Relaxed structures from a DFT study of the reaction AlI3* → AlI2* + I* on Al-terminated Al3Ti(110) precovered with 15.0 F per nm²

They can include metastable forms and reference structures, such as a clean host or a free molecule. Learned potentials proposed many of the starting structures, and made any amorphous part.

A slab (Al66F21Ti18), relaxed in rev-vdW-DF2 with the first 48 atoms held:
105
Lattice="10.842 0 0 -2.7105 12.9145 0 0 0 27.5" pbc="T T F"
Al 1.355 2.152 6
Al 4.066 2.152 6
Al 6.776 2.152 6
Al 9.487 2.152 6
Al -1.355 6.457 6
Al 1.355 6.457 6
Al 4.066 6.457 6
Al 6.776 6.457 6
Al -1.355 10.762 6
Al 1.355 10.762 6
Al 4.066 10.762 6
Al 6.776 10.762 6
Al 0 0 7.355
Ti 2.711 0 7.355
Al 5.421 0 7.355
Ti 8.132 0 7.355
Ti 0 4.305 7.355
Al 2.71 4.305 7.355
Ti 5.421 4.305 7.355
Al 8.132 4.305 7.355
Al 0 8.61 7.355
Ti 2.711 8.61 7.355
Al 5.421 8.61 7.355
Ti 8.131 8.61 7.355
Al 1.355 2.152 8.71
Al 4.066 2.152 8.71
Al 6.776 2.152 8.71
Al 9.487 2.152 8.71
Al -1.355 6.457 8.71
Al 1.355 6.457 8.71
Al 4.066 6.457 8.71
Al 6.776 6.457 8.71
Al -1.355 10.762 8.71
Al 1.355 10.762 8.71
Al 4.066 10.762 8.71
Al 6.776 10.762 8.71
Ti 0 0 10.066
Al 2.711 0 10.066
Ti 5.421 0 10.066
Al 8.132 0 10.066
Al 0 4.305 10.066
Ti 2.71 4.305 10.066
Al 5.421 4.305 10.066
Ti 8.132 4.305 10.066
Ti 0 8.61 10.066
Al 2.711 8.61 10.066
Ti 5.421 8.61 10.066
Al 8.131 8.61 10.066
Al 4.055 2.198 11.416
Al 4.064 6.432 11.37
Al 9.445 6.442 11.417
Al 1.343 6.459 11.364
Al 1.388 2.178 11.459
Al 6.791 2.163 11.471
Al 6.767 6.476 11.524
Al -1.377 10.746 11.457
Al 4.059 10.737 11.46
Al 1.351 10.764 11.467
Al 9.493 2.141 11.555
Al 6.76 10.749 11.567
Al 0.049 0.054 12.7
Ti -0.006 4.389 12.674
Ti 2.697 8.537 12.748
Al 5.301 8.583 12.681
Ti 8.091 8.606 12.686
Ti -0.072 12.877 12.674
Al 2.629 12.889 12.717
Ti 5.449 4.286 12.755
Al 8.157 4.254 12.786
Al 2.751 4.428 12.796
Al 0.082 8.465 12.753
Ti 5.452 12.872 12.751
F 6.538 0.059 14.028
F -1.211 8.494 14.04
Al 1.43 6.481 14.092
Al 4.095 6.512 14.063
F 4.136 0.738 14.196
Al 1.41 10.486 14.178
Al 4.113 2.568 14.392
F 0.599 3.168 14.426
Al 6.645 10.642 14.43
F 7.161 8.888 14.537
Al 9.574 2.825 14.73
Al 6.598 5.764 14.717
F 6.153 12.351 14.651
Al 1.267 1.416 14.809
Al -1.04 5.665 14.786
Al -1.093 11.563 14.76
Al 6.546 3.152 14.928
F 8.229 6.45 15.248
Al 3.636 9.392 15.192
F 7.999 2.232 15.449
F 8.172 10.963 15.397
F 2.664 2.362 15.497
F 5.367 6.788 15.515
F 5.253 10.195 15.497
F 0.049 10.416 15.523
F 2.617 10.922 15.5
F 0.235 6.607 15.641
F 10.461 1.525 15.663
F 5.282 2.287 15.867
F 9.666 4.227 15.949
F 1.669 0.023 15.976
F 6.779 4.53 16.104
F 3.439 8.524 16.61
